Calculated properties

Compound	Case	Method	Remark	Quadrupole coupling C_Q of ¹¹⁵In [MHz]
amorphous InGaZnO4 (a-InGaZnO4)	In atom (bonded to 6 O; 2.40 Å from the defect) at an O vacancy (charge +2; the missing O was bonded to 3 In and 1 Ga; nearest metals In at 2.2 Å, Ga at 2.2 Å, In at 2.4 Å, In at 2.9 Å and Zn at 3.5 Å)	HSE06 on r2SCAN geometries	such values missed their lab check, which had only other elements; a learned potential made the glass	-142